Calculated properties

At the rev-vdW-DF2 level, the band of the rock of CH3 bonded to Si (the highest in wavenumber of 3 such; 3 modes per cell) at the reacting site before the step O-SiMe3* + InMe3 → O-InMe2* + SiMe4 (earlier: SiMe3(NMe2) binds at O-H and loses NMe2 as HNMe2) on α-cristobalite SiO2(101) with a single-silanol density of 4.9 nm⁻² (1.6 nm² cell) (remark: such values missed their lab check in r2SCAN+rVV10) shows a harmonic wavenumber (intensity-weighted mean) of 839 cm-1. At the rev-vdW-DF2 level, the band of the scissor of NH2 bonded to Si (one mode per cell) at the reacting site before the step N-H* + SiCl4 → N-SiCl3* + HCl on β-Si3N4(0001) with 6.0 NH2 and 6.0 NH per nm² (1.5 nm² cell) (remark: such values missed their lab check in r2SCAN+rVV10) shows a harmonic wavenumber of 1479 cm-1.